When Sn3ZnS4 [R-3m] is calculated with vdW-DF-cx, the calculated band gap is 0.00 eV.